## short-circuited Mo(110)/Hf0.5Zr0.5O2(001)/Mo(110) capacitor with a polar Pca2_1 film, 8 cation planes thick, ordered alloy, bcc Mo strained to fit the film, abrupt single-domain model, polarization counted from cubic fluorite, with Al in place of all the outermost cations and 1/2 O removed for each outermost cation at its top interface, polarized toward the top interface
TASK on r²SCAN+rVV10 geometries results
remark: not checked against measurements
out-of-plane electric field in the film (negative when opposite to the polarization): -4.0 MV/cm

## a regular Al-O bond near the interface of amorphous Al2O3 on amorphous InGaZnO4, 0.8 Å into the amorphous Al2O3 from interface 2, total charge 0, reaction: Al-O + H2 → Al-H + H-O
HSE results
remark: one path at one site in one model; the end is hardly a minimum; not checked against measurements
reverse activation energy: 0.03 eV
ΔE = E_final − E_initial: 0.54 eV

## dissociative electron attachment to gas-phase IF producing I⁻ and F
r²SCAN-D4//ωB97X-D3(BJ) results
remark: not checked against measurements
thermochemical threshold at 0 K: -0.31 eV

## polar orthorhombic (Pca21) ZrO2 with Gd on 6.25% of the cation sites, Sc on 6.25% of the cation sites and compensating vacancies on 3.12% of the O sites, stress-free, one quasi-random Zr28Gd2Sc2O62 cell, single domain, axis 1 the long one and 3 along the polarization as counted from fluorite
HSE results
remark: not checked against measurements; a more distorted form of the stress-free polar phase is lower
elastic stiffness C11: 324 GPa
elastic stiffness C22: 376 GPa
elastic stiffness C33: 386 GPa
elastic stiffness C23: 128 GPa
elastic stiffness C13: 103 GPa
elastic stiffness C12: 130 GPa

## LuZn12 [I4/mmm, tetragonal], r2SCAN structure
r²SCAN results
specific Sharvin conductance, (001) plane: 0.599 ×10¹⁵ S/m²
specific Sharvin conductance, (100) plane: 0.394 ×10¹⁵ S/m²
specific Sharvin conductance, (110) plane: 0.413 ×10¹⁵ S/m²
specific Sharvin conductance, (101) plane: 0.557 ×10¹⁵ S/m²
specific Sharvin conductance, (111) plane: 0.530 ×10¹⁵ S/m²

## Si(001)-(2×1) surface terminated with hydrogen except at the reaction site, gain peak (mostly the Ge-H stretch of GeH bonded to Ge and two Si) in the infrared difference spectrum (after less before, reacting groups only, field normal to the surface, 20 cm-1 line width) of the step SiH4(g) → SiH3* + H* (at the two atoms of one dimer (bare Ge and bare Ge)), 2.4 nm² cell
r²SCAN+rVV10 results
remark: not checked against measurements; this method's intensities are noisy on Si and Ge, and weak ones by twofold or more; the product may have lower forms
increase in infrared intensity per cell (equivalent single line of the same height): 23 km/mol

## 4H-carborundum [P63mc, hexagonal], O-for-C substitution, 4H polytype, hexagonal (h) C site, charge +2, no free-carrier scattering, 1e20 defects/cm³
r²SCAN + T-matrix and Boltzmann transport results
remark: this method missed its lab check on dopants that give free carriers; the defect's scattering is probably a little low
average phonon-defect relaxation rate 1/τ at 2 THz, force-constant change only: 0.18 ns⁻¹
average phonon-defect relaxation rate 1/τ at 3 THz, force-constant change only: 1.2 ns⁻¹
average phonon-defect relaxation rate 1/τ at 4 THz, force-constant change only: 6.4 ns⁻¹
average phonon-defect relaxation rate 1/τ at 6 THz, force-constant change only: 220 ns⁻¹
average phonon-defect relaxation rate 1/τ at 8 THz, force-constant change only: 60 ns⁻¹
average phonon-defect relaxation rate 1/τ at 12 THz, force-constant change only: 92 ns⁻¹

## amorphous SiO2 surface at a coverage of 4.1 Si-CH3 groups per nm², C atom (in C4H10Al; bonded to 2 H, C and Al; one of 2 alike) of reacted AlEt3 (split into C4H10Al (on O) and C2H5 (on Si)), coverage 0.69 per nm²
HSE06 ΔSCF on r²SCAN+rVV10 geometries results
remark: not checked against measurements; one small patch, and a learned potential made the glass; other products may be lower
C 1s core-level shift vs. C bonded to 2 H, C and Al in gas-phase Al(C2H5)3: -0.23 eV

## hafnon (hafnium(IV) silicate), Hf vacancy, charge -3, spin 1/2, about Cs symmetry, nucleus: Si with 4 O at 1.58 to 1.66 Å, 3.24 Å from the atom with the most spin
HSE results
remark: this charge is never the stable one; the isotropic part lacks core polarization
²⁹Si a_iso: 0.73 MHz
²⁹Si dipolar hyperfine coupling T (A∥ = a_iso + 2T): -0.35 MHz

## one adsorbed Ta atom on an Mo(110) substrate, unreacted with the surface
RPBE results
remark: the same calculation in r2SCAN+rVV10 missed its lab check
energy gain on adsorption of an isolated atom, E(slab) + E(free atom) − E(adatom/slab): 6.41 eV

## gaseous P(iPr)Cl2, name: dichloro(isopropyl)phosphine
ωB97M-V//ωB97X-D3(BJ) results
P 3p component of the MO hosting the attached electron after geometry relaxation of the anion: 71 %
Cl 3p component of the MO hosting the attached electron after geometry relaxation of the anion: 22 %
r_rms of the extra electron's orbital in the relaxed anion: 1.9 Å

## bare Cu(111), reaction Hf(NMe2)4 → Hf(NMe2)3* + NMe2* (Hf(NMe2)4 = tetrakis(dimethylamido)hafnium) at a full inhibitor layer of 3-hexyne (bound by hexyne → C6H9* + ½ H2; 2.7 per nm²), 1.48 nm² cell
r²SCAN+rVV10 results
remark: not checked against measurements
reaction energy before product desorption, relative to the separated reactants: 1.00 eV

## gas-phase formation of Ga(CH3)2Cl and SiCl3CH3 from Ga(CH3)3 and SiCl4 via ligand exchange
ωB97M-V//ωB97X-D3(BJ) results
remark: not checked against measurements
ΔH_r(T = 298 K): -81.6 kJ mol⁻¹
free enthalpy of reaction Δ_rG at 100 °C and 1 bar: -86.1 kJ mol⁻¹
free enthalpy of reaction Δ_rG at 200 °C and 1 bar: -87.7 kJ mol⁻¹
free enthalpy of reaction Δ_rG at 300 °C and 1 bar: -89.3 kJ mol⁻¹
free enthalpy of reaction Δ_rG at 400 °C and 1 bar: -90.9 kJ mol⁻¹

## amorphous In-Ga oxide (In:Ga = 1:2), O atom (bonded to 2 In and 2 Ga; 3.62 Å from the defect) at interstitial H (charge +1; as a hydroxyl; nearest metals Ga at 2.3 Å, In at 2.5 Å, Ga at 2.7 Å, Ga at 2.8 Å and In at 3.1 Å)
r²SCAN results
remark: not checked against measurements; a learned potential made the glass; without the cell's charged background, about 0.2 eV higher per unit of positive charge; with the core hole its sign may differ
initial-state ΔBE(O 1s) vs. the O mean in the defect-free film: -0.04 eV
O 1s binding energy shift without final-state effects, relative to the same atom in the absence of the defect: 0.10 eV

## MoCl5 adsorbed on Mo/Si-terminated tetragonal MoSi2(110)
rev-vdW-DF2 results
remark: this method missed its lab check on binding energies
G_ads (harmonic), 10 Pa, 200 °C: -4.32 eV
G_ads (harmonic), 10 Pa, 300 °C: -4.02 eV
G_ads (harmonic), 10 Pa, 400 °C: -3.73 eV

## gas-phase reaction Se(OiPr)2 → Se(OH)(OiPr) + propene
transition-state theory on r²SCAN-D4//PBE0-D3(BJ) results
remark: not checked against measurements
log10(k∞/s⁻¹) at 200 °C: -8.1
log10(k∞/s⁻¹) at 300 °C: -4.2
log10(k∞/s⁻¹) at 400 °C: -1.5

## polar orthorhombic (Pca21) Hf0.5Zr0.5O2 with La on 12.5% of the cation sites and Nb on 12.5% of the cation sites, stress-free, one quasi-random Hf12Zr12La4Nb4O64 cell, single domain, axis 1 the long one and 3 along the polarization as counted from fluorite
LDA results
remark: not checked against measurements; linear only in small strains
substrate-clamped piezoelectric response d33,f along c: -10.46 pm/V

## isolated Ta atom on a suspended pristine 1H-MoTe2 monolayer, where it lands, in a periodic sheet of 63 atoms
HSE06+rVV10 on r²SCAN+rVV10 geometries results
energy of the highest occupied state referenced to the atom-side vacuum level: -4.49 eV
ε_LUMO relative to E_vac on the atom's side: -3.65 eV

## In-Ga-Zn oxide (amorphous, 1:2:1 metal atomic ratio), O atom (neighbours Ga at 1.87 Å (which has 4 O), Ga at 2.03 Å (6 O), Zn at 2.11 Å (4 O), In at 2.28 Å (4 O); 4.24 Å from the defect) at an O vacancy holding one H (charge 0; as H on metal; the missing O was bonded to 1 In and 2 Ga; nearest metals Ga at 1.9 Å, In at 2.6 Å, Ga at 2.7 Å, In at 3.0 Å and In at 3.6 Å)
HSE06 on r²SCAN geometries results
remark: not checked against measurements; a learned potential made the glass; this form is never the stable one in HSE06
isotropic hyperfine interaction constant of the ¹⁷O nucleus: -60.2 MHz
principal ¹⁷O HFCC (smallest in magnitude): -47.5 MHz
intermediate-magnitude principal component of the oxygen-17 hyperfine interaction: -47.8 MHz
largest-magnitude principal component of the oxygen-17 hyperfine interaction: -85.3 MHz

## amorphous InGaZnO4 of low density (5.53 g/cm³), O atom (bonded to 1 In, 2 Ga and 1 Zn at 1.91 to 2.39 Å), defect-free, quenched sample 5
HSE06 on r²SCAN geometries results
remark: such values missed their lab check; a learned potential made the glass
C_Q(¹⁷O): -2.21 MHz

## titanium(IV) carbide [Fm-3m, cubic], N randomly substituted for C, 12.0 per 100 lattice sites, or 24% of the C sites
GGA-PBEsol results
typical nearest-neighbour N–N separation: 3.00 Å
typical nearest-neighbor distance from N to C: 3.00 Å
typical nearest-neighbor distance from N to Ti: 2.13 Å
typical nearest-neighbour C–C separation: 3.01 Å
typical nearest-neighbor distance from C to Ti: 2.13 Å
typical nearest-neighbour Ti–Ti separation: 3.01 Å

## coincidence interface of tetragonal MoSi2(110) with bcc Ta(110), matched at 3:7 surface cells, rotated by 24.7°, Ta strained by 1.4% and -3.1%
r²SCAN results
remark: an idealized interface
minimum interfacial Mo-Ta distance: 2.72 Å
minimum interfacial Si-Ta distance: 2.63 Å

## SiCl2N(CH3)2* → N(CH3)2* + SiCl2* on the Si-terminated ZrSi2(021) surface (c < a < b)
rev-vdW-DF2 results
remark: not checked against measurements
reaction energy with each species adsorbed separately: -0.55 eV

## SiO2/Si(001), Si dangling bond (backed by three Si, a centre of the Pb family) near the interface, 1.0 Å into the Si from interface 1
r²SCAN results
remark: one site in one model; the same calculation in HSE06 failed its lab check
E_t − E_v (0/-1), Si: 0.53 eV

## a-Al2SiO5, reaction Si-O + H2O → Si-OH + H-O of one molecule with one Si-O bond, at one 1.61 Å bond picked as typical, with the attacked Si bonded to 4 O, and the leaving O to 2 Si at an angle of 144° to the bond, with the molecule beside it, before it reacts
r²SCAN+rVV10 results
remark: a learned potential made the glass; other bonds change too
Bader atomic charge Q of the attacked silicon centre: 3.25 e
Bader charge on the leaving O atom: -1.64 e
q_Bader(O of the molecule): -1.39 e
Bader charge of the transferred hydrogen: 0.68 e

## amorphous Si3N4 with 4.3 F and 4.3 NH per nm², reaction Hf(NMe2)4 → Hf(NMe2)3* + NMe2* (opening one of the surface's Si-N bonds; Hf(NMe2)4 = tetrakis(dimethylamido)hafnium), 1.16 nm² cell, gas at 10 Pa
transition-state theory on HSE06-D3(BJ)//r²SCAN+rVV10 results
remark: r2SCAN+rVV10 missed its lab check on sticking probabilities; crowded by its periodic images; its edge-sharing tetrahedra may be unusually reactive; one patch of a glass that a learned potential made; the saddle may be that of another motion; the slab has a lower form
log10 k_fwd (k_fwd in s⁻¹, adsorbed reactant) at 250 °C: 9.1

## aqueous cleavage of the Si-O bond of C6H18O3Si3 (SMILES C[Si]1(C)O[Si](C)(C)[O:2][Si:1](C)(C)O1, between its mapped atoms) by acid hydrolysis with H3O⁺, 3 further explicit waters, etchant at 1 mol/L, associative path
PBE0-D3(BJ)/SMD//B3LYP-D4 results
remark: this method missed its lab check; probably too high, as the hydronium must stay beside the bond
Gibbs free energy barrier at 25 °C (largest rise from the reactants or any preceding minimum): 93.7 kJ mol⁻¹
log10 k (Eyring, per bond, k in s⁻¹, 25 °C, 1 M etchant): -3.6

## amorphous indium zinc oxide with an atomic In:Zn ratio of 1:2, Zn atom (neighbours O at 1.96, 2.01 and 2.06 Å; nearest metal Zn at 2.63 Å; 1.77 Å from the defect) with the most spin in its sphere at an O vacancy (charge +1; the missing O was bonded to 3 Zn; nearest metals Zn at 1.7 Å, Zn at 1.8 Å, Zn at 2.1 Å, Zn at 2.9 Å and Zn at 3.2 Å)
HSE06 on r²SCAN geometries results
remark: a learned potential made the glass; it may ionize in a larger cell; this form is never the stable one in HSE06
s-like net spin within the atom's PAW radius: 0.071 electrons
on-site p spin magnetisation within the PAW radius: 0.056 electrons
d contribution to the atomic spin moment inside the PAW sphere: 0.008 electrons

## gas-phase dissociative ionization e⁻ + Ir(NMe2)3 → Ir(NMe2)2⁺ + NMe2 + 2 e⁻
B2GP-PLYP-D3(BJ)//ωB97X-D3(BJ) results
remark: not checked against measurements; a ground state's spin is unsure
thermochemical threshold at 0 K: 10.30 eV

## ZrO2:Ge (Pca2₁, Ge on 6.25% of cation sites), (001) film at 0% biaxial strain, one quasi-random Zr30Ge2O64 cell
HSE06 on r²SCAN+rVV10 geometries results
remark: not checked against measurements
theoretical band gap (counting any defect levels): 5.44 eV

## isolated neutral Rb–La atom pair, lowest electronic state found, spin-unrestricted
scalar-relativistic r²SCAN results
number of unpaired electrons (n_α − n_β) at r = 0.35 Å: 0.00
number of unpaired electrons (n_α − n_β) at r = 0.4 Å: 2
number of unpaired electrons (n_α − n_β) at r = 0.45 Å: 2
number of unpaired electrons (n_α − n_β) at r = 0.5 Å: 2
number of unpaired electrons (n_α − n_β) at r = 0.6 Å: 4
number of unpaired electrons (n_α − n_β) at r = 0.7 Å: 2

## tetragonal (P42/nmc) ZrO2 with Mn on 9.38% of the cation sites and compensating vacancies on 4.69% of the O sites, stress-free, one quasi-random Zr29Mn3O61 cell
r²SCAN results
remark: the same calculation in r2SCAN+rVV10 missed its lab check; a more distorted form of the stress-free polar phase is lower; an electronic state is unsure
relative energy with respect to the ferroelectric Pca2_1 phase: -30.5 meV per formula unit